{"formula": "Ca2MgN2", "sg": "C2/m, #12", "case": "-0.5% biaxial strain in the (001) plane", "xc": "MACE-MPA-0 (machine-learned potential)", "remark": "without LO-TO splitting", "highest-frequency Γ mode without LO–TO splitting [cm-1]": 524}
{"formula": "PbSiO4", "sg": "P2/c, #13", "xc": "r²SCAN", "remark": "without LO-TO splitting", "highest-frequency Γ mode without LO–TO splitting [cm-1]": 818}